Ge(001)–GeO₂ interface, Ge atom (bonded to 1 O at 1.76 Å and 3 Ge at 2.52 to 2.67 Å; 1.4 Å from the defect's centre; 1.4 Å into the Ge from the interface) at an O vacancy (charge 0; 0.9 Å into the Ge from the interface) in a stack by PBEsol ΔSCF on HSE06 geometries (remark: atoms' shifts narrowly missed their lab check; one small model of the interface) => Ge 2p binding energy shift with respect to the same atom without the defect -0.29 eV, Ge 2p initial-state shift referenced to the same atom without the defect 0.09 eV, screening part of the defect-induced Ge 2p core-level shift (same atom, with vs. without the defect) -0.38 eV